DFT results

tetragonal CuNaH2O2 in No. 115 was studied in MS2 (remark: doubtful), where its density of states N(E) averaged over approximately EF ± 0.2 eV equals 0.088 states/eV per atom.